SnBiO2Cl in I4mm, #107 | HSE | calculated smallest valence-to-conduction band gap at the same k-point: 2.444 eV | harmonic average of the effective mass of holes over crystal directions: 2.214 m_e
W2AuPd3 in Pmm2, #25, +2.4% uniaxial deformation along [001], cell otherwise fixed | MS-PBEl | density of electronic states g(E) within roughly 0.2 eV on either side of the Fermi level: 0.521 states/eV per atom | E_strained − E_unstrained: 11.29 meV/atom | uniaxial tensile stress (negative in compression): 9.570 GPa
ditantalum silicide (Ta2Si) in I4/mcm, #140, under biaxial strain of +2.4% in the (110) plane, other dimensions fixed | r²SCAN | average distance from each atom to its closest neighbor: 2.640 Å | shortest Ta–X distance (X in the first shell): 2.652 Å | maximum first-shell bond length around tantalum: 3.339 Å
AlB2-type titanium diboride in P6/mmm, #191, -2.25% uniaxial deformation along [11-20], cell otherwise fixed | CHGNet 0.3.0 (machine-learned potential) | E_strained − E_unstrained: 5.637 meV/atom | uniaxial tensile stress (negative in compression): -9.612 GPa
iron tetranitride (FeN4) in P-1, #2, (001) biaxial strain, ε = -3% | r²SCAN | V/N: 7.1 Å³/atom
CaSn2 in P-3m1, #164, +4.5% uniaxial deformation along [11-20], cell otherwise fixed | GGA-PBEsol (remark: without LO-TO splitting) | highest Γ-point phonon frequency: 157 cm⁻¹
ordered TaMo0.5W1.5 in Cmmm, #65 | PBEsol+DMFT | largest screened d-shell local moment in the paramagnetic phase: 0.000 Bohr magnetons | largest instantaneous d-shell moment m_inst: 1.732 Bohr magnetons | ratio of the quasiparticle effective mass to the band mass: 1.012
Sc2O in P63mc, #186 | WC (remark: doubtful: it includes the strain energy of another functional's geometry) | heat of formation: -2.11 eV atom⁻¹